Q: What does DFT (r2SCAN) give for CsGeBr3 (Pnma)?
A: The frequency of the lowest Γ-point optical mode (negative values denote imaginary frequencies) is -83.45 cm-1.

Task: estimate the rVV10 result for cadmium tin iodide (CdSn₂I₆) (C2/m, no. 12) (uniaxially strained by +1% along [100], zero transverse strain).
Answer: frequency of the lowest Γ-point optical mode (negative values denote imaginary frequencies) 19.07 cm-1